Task: estimate the r²SCAN result for AgLu$_8$Ge$_3$O$_{20}$ [P1].
Answer: ρ 7.93 g/cm3, energy relative to the most stable decomposition products 102 meV per atom and cohesive energy 6.19 eV/atom

Q: What does r²SCAN give for BaMg7Zn56O64 [Cm]?
A: The ρ is 5.42 g/cm3, the energy relative to the most stable decomposition products is 23 meV per atom and the cohesive energy is 3.95 eV/atom.

Q: What does r²SCAN give for In$_2$Zn$_5$S$_8$ [I$\bar{4}$m2]?
A: The ρ is 4.16 g/cm3, the energy relative to the most stable decomposition products is 27 meV per atom and the cohesive energy is 3.27 eV/atom.

Q: What does r2SCAN+rVV10 give for Hg$_2$CuBSe$_4$ [I$\bar{4}$2m]?
A: The ρ is 7.35 g/cm3, the energy relative to the most stable decomposition products is 78 meV per atom and the cohesive energy is 2.98 eV/atom.

Task: estimate the r2SCAN+rVV10 result for CaYO$_4$B [Pnma].
Answer: ρ 3.82 g/cm3, energy relative to the most stable decomposition products -2 meV per atom and cohesive energy 6.89 eV/atom

Task: estimate the r²SCAN result for Hf$_{16}$CrSc$_7$N$_{16}$ [Fmmm].
Answer: ρ 10.31 g/cm3, energy relative to the most stable decomposition products 180 meV per atom, cohesive energy 6.78 eV/atom and total DOS at the Fermi energy 0.42 per eV per atom

Q: What does r²SCAN give for Nb5S8 [P312]?
A: The ρ is 4.88 g/cm3, the energy relative to the most stable decomposition products is 9 meV per atom, the cohesive energy is 5.61 eV/atom and the total DOS at the Fermi energy is 0.28 per eV per atom.

Q: What does r²SCAN give for Ba4SrSn5O15 [P4/mmm]?
A: The ρ is 6.99 g/cm3, the energy relative to the most stable decomposition products is 8 meV per atom and the cohesive energy is 5.18 eV/atom.